Within DFT (PBEsol), a (110)-oriented surface of B19 MoPt (4.6 Å film) is found to have a D(E) averaged from about 0.2 eV below to about 0.2 eV above E<sub>F</sub> of 1.036 states/eV per atom. A (010)-oriented surface of Ti<sub>3</sub>C<sub>2</sub>O (C2/m, #12) (4.5 Å film) was studied in CHGNet 0.3.0 (machine-learned potential), where its specific surface energy equals 1.68 J m-2. A (110)-oriented surface of Lu<sub>2</sub>Zr<sub>2</sub>O<sub>7</sub> (C2/m, #12) (5.4 Å film) was studied in DFT (PBEsol), where its specific surface energy equals 1.20 J m-2. P substituting for Se in a sheet of Mo2S2SeTe (1 in 6) was studied in HSE06 hybrid DFT, where its computed widest gap in the density of states around E<sub>F</sub> equals 1.104 eV, its computed energy gap between occupied and unoccupied states equals 0.639 eV, its net spin magnetic moment per cell equals 1 μ_B and its maximum spin magnetic moment on a single atom equals 0.260 μ_B. A (110)-oriented surface of WPd<sub>3</sub>Cu<sub>2</sub> (P4/mmm, #123) (5.9 Å film) was studied in r2SCAN+SOC (remark: doubtful: it includes the strain energy of another functional's geometry), where its specific surface energy equals 2.07 J m-2. B4AlSb2PAs2 (Imm2) was studied in BEEF-vdW, where its m<sub>e</sub>* equals 0.31 m0. Zn substituting for Cu (7-fold site) in YCu<sub>3</sub>P<sub>2</sub> (P-3m1, #164) (3.7% Zn) was studied in DFT (PBEsol), where its D(E) averaged from about 0.4 eV below to about 0.4 eV above E<sub>F</sub> equals 0.152 states/eV per atom. Zr<sub>2</sub>NiS<sub>4</sub> (Cm, #8) was studied in SG4 (remark: doubtful: the gap is so narrow that the bands may be crossed or inverted), where its computed band gap E<sub>g</sub> equals 0.05 eV. IrCo<sub>2</sub>Ni<sub>2</sub>Al<sub>5</sub> (P4mm, #99) was studied in DFT (PBEsol), where its total magnetic moment per atom equals 0.11 μ_B/atom. The (11-20) surface of LaZnPS (R-3m) (4.3 Å film) was studied in HSE06 hybrid DFT, where its electron affinity (EA) equals 2.58 eV. Bi substituting for Ti in HfGa2-type TiAl<sub>2</sub> (1 in 8) was studied in DFT-LDA (remark: doubtful: it includes the strain energy of another functional's geometry), where its ΔE<sub>sub</sub> equals 3.41 eV. The (110) surface of Ba2Sn3O8 (C2/m) (5.7 Å film) was studied in HSE12, where its computed band gap E<sub>g</sub> equals 4.03 eV. Au substituting for Pt (next to 6 Fe, 6 Mn, 1 Pd and 1 Pt) in Mn<sub>3</sub>Fe<sub>6</sub>Pt<sub>2</sub>Pd (Pmm2, #25) (1 in 4) was studied in DFT (PBEsol), where its ΔE<sub>sub</sub> equals 0.87 eV. Within DFT (PBEsol), Mn substituting for Ti in Ti<sub>2</sub>NbSi<sub>2</sub> (P4/mbm, #127) (1 in 12) is found to have a D(E) averaged from about 0.4 eV below to about 0.4 eV above E<sub>F</sub> of 0.532 states/eV per atom, a degree of spin polarisation around E<sub>F</sub> of 7.79 %, a net spin magnetic moment per cell of 1.47 μ_B and a maximum spin magnetic moment on a single atom of 1.839 μ_B. Within DFT (PBEsol), Be substituting for Fe in rhombohedral bismuth ferrite (1 in 8) is found to have a ΔE<sub>sub</sub> of -1.62 eV. Within r2SCAN meta-GGA, a neutral vacancy on the Zn sublattice (14-fold site) in Ru<sub>4</sub>Zn<sub>2</sub>SnGe (P4/mmm, #123) (32-atom cell, from the pure elements) is found to have a defect formation energy of 1.97 eV. Within DFT-LDA, a (11-20)-oriented surface of In<sub>2</sub>Ga<sub>2</sub>BAs<sub>5</sub> (R3m, #160) (6.0 Å film) is found to have a computed minimum direct energy gap of 0.233 eV. Within HSE06 hybrid DFT, a (001)-oriented surface of CsInBr<sub>2</sub> (C2/c, #15) (16.7 Å film) is found to have a computed band gap E<sub>g</sub> of 2.96 eV. Ga at a substitutional site in C (carbon) (Fd-3m, #227) (1 in 54) was studied in r2SCAN meta-GGA (remark: doubtful: the moment doesn't fit the electron count, so bands are partly filled on this k-mesh), where its net spin magnetic moment per cell equals 0.776 μ_B and its maximum spin magnetic moment on a single atom equals 0.135 μ_B. Within HSE06 hybrid DFT, InPd<sub>2</sub>SbBi (C2/m, #12) is found to have an E<sub>form</sub> of -0.47 eV/atom. A neutral vacancy on the Sc sublattice (site 1 of 2) in Sc<sub>4</sub>GaC<sub>2</sub>Bi (P-6m2, #187) (32-atom cell, from the pure elements) was studied in DFT (PBEsol), where its defect formation energy equals 4.81 eV. K3F2Br (Immm) was studied in DFT (PBEsol), where its average volume per atom equals 24.8 A^3/atom. La<sub>8</sub>CuSn<sub>2</sub> (P-1, #2) was studied in BEEF-vdW, where its D(E) averaged from about 0.4 eV below to about 0.4 eV above E<sub>F</sub> equals 1.267 states/eV per atom. As substituting for Sb (next to 3 Al and 1 Ga) in ordered Ga<sub>0.625</sub>Al<sub>0.375</sub>Sb (Cmm2, #35) (1 in 16) was studied in r2SCAN meta-GGA, where its a equals 8.665 Å, its lattice parameter b equals 8.666 Å, its cell parameter along the c axis equals 12.20 Å, its mean dopant-site bond length (CN = 4) equals 2.515 Å and its relative change in volume per atom equals -1.523 %. A neutral Al-on-Ti antisite (site 2 of 2) in Ti<sub>4</sub>GaAlN<sub>2</sub> (P-6m2, #187) (32-atom cell, from the pure elements) was studied in DFT-LDA (remark: doubtful: it includes the strain energy of another functional's geometry), where its defect formation energy equals 2.16 eV. A neutral vacancy on the Na sublattice in NaMg<sub>2</sub>AlS<sub>4</sub> (I-42m, #121) (64-atom cell) was studied in r2SCAN meta-GGA, where its net spin magnetic moment per cell equals 1 μ_B and its maximum spin magnetic moment on a single atom equals 0.133 μ_B. Within r2SCAN meta-GGA, a (100)-oriented surface of IrO<sub>2</sub> (iridium oxide) (P4<sub>2</sub>/mnm, #136) (9.0 Å film) (remark: doubtful: the cells may differ in a second way, such as a distortion that only some of them made, so their differences needn't come from the stated change) is found to have a vacuum work function of 6.46 eV. Within HSE06 hybrid DFT, Cs2SeTe2 (Cmc21) is found to have an average volume per atom of 46.8 A^3/atom. Within DFT (PBEsol), Au substituting for Pd in PdNi<sub>7</sub> (P4/mmm, #123) (11.1% Au) is found to have a D(E) averaged from about 0.4 eV below to about 0.4 eV above E<sub>F</sub> of 1.506 states/eV per atom, a degree of spin polarisation around E<sub>F</sub> of -63.40 %, a net spin magnetic moment per cell of 41.56 μ_B and a maximum spin magnetic moment on a single atom of 0.698 μ_B. Within DFT (PBEsol), Ru<sub>3</sub>RhCo<sub>3</sub> (R3m, #160) (remark: without LO-TO splitting) is found to have a highest Γ-point phonon frequency of 273 1/cm. The (100) surface of Hf2WSi2 (P4/mbm) (13.2 Å film) was studied in DFT (PBEsol), where its D(E) averaged from about 0.2 eV below to about 0.2 eV above E<sub>F</sub> equals 0.639 states/eV per atom. Within HSE06 hybrid DFT, Co substituting for Sn in rock-salt tin selenide (3.7% Co) is found to have a maximum spin magnetic moment on a single atom of 2.572 μ_B.